First-principles data

PBEsol gives a (001) slab of Zn₂WO₄ [#15] (6.5 Å film) (remark: doubtful: the cells may differ in a second way, such as a distortion that only some of them made, so their differences needn't come from the stated change) an E_vac − E_VBM of 5.2 eV. HSE06 predicts that a neutral vacant Ti site (Va_Ti) in TiW₂Mo₄Al [#166] (32-atom cell, from the pure elements) (remark: doubtful: it includes the strain energy of another functional's geometry) has a ΔE_f of 4.4 eV. r²SCAN+rVV10 gives YSc₂GaO [#63] an E_f of -1.6 eV per atom. r2SCAN gives Sc substituting for Nb (site 1 of 2) in HfNb3C4 [Cmmm] (1 in 12) a unit-cell parameter a of 6.395 Å, a unit-cell edge length b of 9.048 Å, a c lattice constant of 3.199 Å, a mean dopant-site bond length (CN = 6) of 2.270 Å and a per-atom volume change ΔV/V_0 of 0.419 %. PBEsol gives the (110) surface of CaLaNiCu [Amm2] (8.5 Å film) an electron work function of 3.0 eV. r2SCAN gives ordered CdGa₄Sb₄Te₀.₅S₀.₅ [#6] a nearest-neighbor distance averaged over S atoms of 2.334 Å and a nearest-neighbor distance averaged over Te atoms of 2.620 Å. PET-MAD-S 1.6 (machine-learned potential) predicts that ordered InTe₀.₅S₀.₅ [#31] (remark: doubtful: it relaxed to a cell whose proportions differ from the given one's by over 8%) has an atomic volume of 29 Å3/atom. optB88-vdW gives a neutral Cu-on-In antisite in Pd9CuIn2 [P4/mmm] (24-atom cell) an electronic DOS in a window of about ±0.4 eV centered on the Fermi energy of 0.896 states/eV per atom. HSE06 gives MgP4 [P21/c] an E_f of -0.4 eV per atom. PBEsol predicts that Ra₂TlTaO₆ [#225] (remark: doubtful) has a hole effective mass (harmonic mean over directions) of 0.741 mₑ. optB88-vdW gives Fe₂Pd₆Cu [#69] a calculated electronic band gap of 0.0 eV. PBEsol predicts that a (100) slab of CaCO₃-IIIb (8.7 Å film) has a surface formation energy of 0.4 J/m2. In the lab, CaCO3 (R-3c) shows a surface energy of 0.23 J/m² (experimental). r²SCAN+D3(BJ)-ATM predicts that the (11-20) surface of BaMoF6 [R-3m] (3.7 Å film) has a calculated electronic band gap of 0.8 eV. EAM (force field) gives Au₂Ag₃ [#166] an atomic volume of 17 Å3/atom. rVV10 predicts that a (100) film of MgLaY (about 8 Å thick, with Cd for the outermost Mg) has an electron work function of 3.4 eV. BEEF-vdW predicts that PrRuGe [P4/nmm] has a net magnetization of 0.9 μB/atom. r2SCAN predicts that a substitutional Si impurity at the N site (Si_N) (site 6 of 8) in YScN₂ [#25] (1 in 16) has a substitutional energy of 7.1 eV. HSE06 gives a substitutional Cd impurity at the Hg site (Cd_Hg) in HgP₂ [#33] (6.25% Cd) a calculated largest eigenvalue gap in the neighborhood of the Fermi level of 1.932 eV and a calculated E_gap (HOMO-LUMO) of 1.932 eV. BEEF-vdW gives ZrTiS2Se2 [C2/m] an electronic DOS in a window of about ±0.4 eV centered on the Fermi energy of 0.380 states/eV per atom. vdW-DF3-opt2 gives the (110) surface of Rh5InAl4 [P4/mmm] (8.4 Å film) an electronic DOS in a window of about ±0.2 eV centered on the Fermi energy of 0.461 states/eV per atom. LDA gives MnGa₄Al [#140] an electronic DOS in a window of about ±0.4 eV centered on the Fermi energy of 0.674 states/eV per atom, a spin polarisation near the Fermi level of -5.05 % and a largest on-site spin moment of 1.034 Bohr magnetons. PBEsol gives a substitutional In impurity at the Bi site (In_Bi) in BaPd₄Bi₂ [#136] (1 in 8) an electronic DOS in a window of about ±0.4 eV centered on the Fermi energy of 0.552 states/eV per atom. r2SCAN gives a (100) slab of ZrAu₂ [#139] (7.1 Å film) a ⟨d_NN⟩ of 2.814 Å, a film thickness (nucleus to nucleus) of 5.227 Å and a minimum nearest-neighbour distance of 2.793 Å. PBEsol predicts that a (110) slab of RhCoAl₂ [#225] (16.4 Å film) has a surface formation energy of 2.2 J/m2.